| formula | system | method | remark | Ru 3d5/2 core-level binding energy relative to E$_{F}$ (calibrated against one experimental peak) [eV] | XPS chemical shift of Ru 3d5/2 from the substrate component [eV] |
|---|---|---|---|---|---|
| adsorbate-free Ru(0001) | surface Ru atom (bonded to 9 Ru, and to O of the adsorbate; level with the adsorbate-free surface's top heavy atom) beside reacted MoOCl4 (split into ClMoO (on Ru) and 3 × Cl (on Ru)), surface coverage 0.99 nm⁻² | RPBE ΔSCF on r2SCAN+rVV10 geometries | its lab check passed, but had no case like this; other products may be lower | 279.94 | -0.06 |